compound	space group	method	remark	mixing enthalpy with respect to C2/m HfSnS₄ and C2/m HfSnTe₄ [meV per atom]
Hf₂Sn₂Te₅S₃	P1	r2SCAN	doubtful: it includes the strain energy of another functional's geometry	8.699